transition-state theory on optB88-vdW//r2SCAN+rVV10 (no better than guessing on published processes) gives the initial uptake of dimethylbis(methylcyclopentadienyl)hafnium with no inhibitor on adsorbate-free Cu(111) paired with AlN(0001) bearing one NH2 or NH3 on each surface Al atom in a 3:1 ratio (at 10 Pa precursor) (remark: r2SCAN+rVV10 missed its lab check on sticking probabilities; first steps on ideal surfaces, not a film's selectivity; the limits are for a further step that takes 1 s or no time; this approach missed its lab check on selectivity; uptake on AlN is rough; uptake on Cu(111) may be too high) a lower limit of log10 of the uptake-rate ratio Cu(111)/AlN at 150 °C of 11.5, a lower limit of log10 of the uptake-rate ratio Cu(111)/AlN at 250 °C of 9.6, a lower limit of log10 of the uptake-rate ratio Cu(111)/AlN at 350 °C of 8.3, an upper estimate of log10 of the uptake rate on Cu(111) relative to AlN at 150 °C of 19.6, an upper estimate of log10 of the uptake rate on Cu(111) relative to AlN at 250 °C of 15.8 and an upper estimate of log10 of the uptake rate on Cu(111) relative to AlN at 350 °C of 13.2.